First-principles data

## CHOH on acac-precovered Rh(211) (1.7 acac/nm²), 1.78 nm² cell, acac: acetylacetonate
r²SCAN+rVV10//rev-vdW-DF2 results
remark: the same calculation in rev-vdW-DF2 missed its lab check on clean surfaces; the slab's lower magnetic state isn't used
formation energy taking CH₄(g), H₂O(g) and H₂(g) as reference states: 0.76 eV